Compound  System  Method  Remark  Result
cerium-doped HfO2 in the polar Pca2_1 phase, Ce on 6.25% of cation sites  in-plane cell vectors of the polar phase's (001) plane scaled by +3% biaxial strain, own orientation of lowest energy, one special quasi-random Hf30Ce2O64 cell  r2SCAN+rVV10  -  V/N_cation 34.84 Å3; average in-plane stress (positive = tensile, negative = compressive) 8.9 GPa
Pca2₁ ZrO2 with La on 6.25% and Mo on 3.12% of the cation sites  0 GPa, one Zr29La2MoO64 quasirandom supercell, lowest of the unconstrained ferroelectric switching paths found, 32 formula units  r2SCAN+rVV10  -  VTS per cation 34.85 Å3; calculated band-gap energy (at the transition state) 2.7 eV
Hf0.5Zr0.5O2 in the polar orthorhombic Pca2_1 phase  ε = +3% (biaxial), (101) film, Hf16Zr16O64 SQS supercell, uniform P reversal, spacer and polar layers trading places  r2SCAN+rVV10  the band's highest image may be no saddle; another path to the same state is lower  VTS per cation 36.61 Å3; calculated band-gap energy (at the transition state) 5.1 eV
polar orthorhombic (Pca21) Hf0.5Zr0.5O2 with Ga on 12.5% of the cation sites and compensating vacancies on 3.12% of the O sites  in-plane cell vectors of the polar phase's (001) plane scaled by +2% biaxial strain, own orientation of lowest energy, one special quasi-random Hf14Zr14Ga4O62 cell  r2SCAN+rVV10  -  V/N_cation 34.00 Å3; average in-plane stress (positive = tensile, negative = compressive) 4.5 GPa
polar orthorhombic (Pca21) HfO2 with Sc on 6.25% of the cation sites and compensating vacancies on 1.56% of the O sites  in-plane cell vectors of the polar phase's (111) plane scaled by +1% biaxial strain, own orientation of lowest energy, one special quasi-random Hf30Sc2O63 cell  r2SCAN+rVV10  -  V/N_cation 33.52 Å3; average in-plane stress (positive = tensile, negative = compressive) 3.7 GPa
non-polar orthorhombic (Pbcn) HfO2 with Sc on 12.5% of the cation sites and Mo on 6.25% of the cation sites  stress-free, one quasi-random Hf26Sc4Mo2O64 cell  r2SCAN+rVV10  -  V/N_cation 36.18 Å3
tetragonal (P42/nmc) HfO2 with La on 3.12% of the cation sites and H on 1.56% of the anion sites  stress-free, one quasi-random Hf31LaO63H cell  r2SCAN+rVV10  -  V/N_cation 33.40 Å3
wurtzite AlN co-doped with Zn (16.7% of cation sites) and Si (16.7% of cation sites)  (0001) film, 0% biaxial strain, one Al32Zn8Si8N48 SQS, lowest-barrier unconstrained switching path found, 48 f.u.  r2SCAN+rVV10  -  VTS per cation 21.09 Å3; c/a at the transition state 1.638; calculated band-gap energy (at the transition state) 2.8 eV